{"compound": "Cu3Au-type TiZn3", "method": "GGA-PBEsol", "formation enthalpy [eV atom⁻¹]": -0.21}
{"compound": "MgTiNi2Bi2", "space_group": "R3m", "method": "MACE-MPA-0 (machine-learned potential)", "formation enthalpy [eV atom⁻¹]": -0.24}
{"compound": "Al3NPSb", "space_group": "Cm", "method": "GGA-PBEsol", "formation enthalpy [eV atom⁻¹]": -0.49}
{"compound": "CaCrO4", "space_group": "I41/amd", "method": "RPBE", "formation enthalpy [eV atom⁻¹]": -2.48, "experiment": "formation enthalpy = -1379 kJ/mol, or -2.382 eV/atom (tetragonal)"}